At the r2SCAN+rVV10 level, a shorted Hf0.5Zr0.5O2 FeCAP (Pca21 phase, (001) orientation) with TiN(110) on both sides (8 cation planes thick, ordered alloy, rock-salt TiN strained to fit the film, abrupt single-domain model, polarization counted from cubic fluorite, at the interface that the polarization points toward) (remark: not checked against measurements; the film reconstructed here) shows an areal density of contacts from the film's O to the electrode's Ti of 15.1 per nm², a shortest length of contacts from the film's O to the electrode's Ti of 2.02 Å, a mean length of contacts from the film's O to the electrode's Ti of 2.10 Å, an areal density of contacts from the film's Zr to the electrode's N of 6.3 per nm², a shortest length of contacts from the film's Zr to the electrode's N of 2.08 Å and a mean length of contacts from the film's Zr to the electrode's N of 2.34 Å.